First-principles data

compound & system & theory & remark & quadrupole coupling C_Q of ⁷¹Ga [MHz] \\
\hline
low-density amorphous InGaZnO4 (5.53 g/cm³) & Ga atom (bonded to 4 O at 1.81 to 1.91 Å), defect-free, quenched sample 5 & HSE06 on r2SCAN geometries & such values missed their lab check; a learned potential made the glass & 17.6 \\